Within DFT-LDA, Cu2Te (space group C2/m) is found to have a cell volume per atom of 17.6 Å^3/atom. Within r2SCAN+rVV10, Br1 Cl4 I1 K2 Pb1 Sn1(-111) surface (space group P-1) is found to have a surface formation energy of 0.24 J m-2.